formula	space group	system	functional	remark	E_form [eV per atom]
SrCaZr2O6	I-42m	-	r²SCAN	doubtful: two programs disagree under PBEsol	-3.61
ZrPt2SSe5	P3m1, trigonal	-	mBEEF	doubtful: it includes the strain energy of another functional's geometry	-0.76
LuZnSbO	P4/nmm, tetragonal	-	WC	doubtful: it includes the strain energy of another functional's geometry	-1.64
Cu5Al3	P3m1, trigonal	-	PBEsol	-	-0.01
ZnInGaO4 (IGZO)	Imma, orthorhombic	-	PBEsol	-	-1.71
SnC14Si	R3m	-	PBEsol	-	0.61
In3AlAs4	Cm	P1 order with 46% unlike pairs	LDA	doubtful: it includes the strain energy of another functional's geometry	-0.25
Mg2FeCu3	R-3m, rhombohedral	-	r²SCAN	not the ground state	0.02
HfLi4Zn	F-43m, cubic	-	SOGGA	-	0.26
Ga3B3As4P2	P3m1, trigonal	-	r²SCAN	-	-0.13
Ba2BiI	P4/mmm, tetragonal	-	HSE06	doubtful: it includes the strain energy of another functional's geometry	-1.47
CdSnS2	Pmmm, orthorhombic	-	r²SCAN	-	-0.54
CsK3S2	Fmmm, orthorhombic	-	MACE-MPA-0 (machine-learned potential)	-	-1.03
SrAg2S2	P-3m1	-	MS0	-	-0.93
InTaF6	R-3	-	PBEsol	-	-2.89
H8P2ClF	F-43m, cubic	-	WC	-	-0.43